Calculated properties

According to MACE-MPA-0 (machine-learned potential), the lithium calcium iridium hydride LiCaIrH6 (space group F-43m) has a wavenumber of the lowest-lying optical phonon at the Brillouin zone centre (negative if imaginary) of 138.8 1/cm.

According to HSE, PdAuZn intermetallic (space group Cm) has a wavenumber of the lowest-lying optical phonon at the Brillouin zone centre (negative if imaginary) of 69.62 1/cm.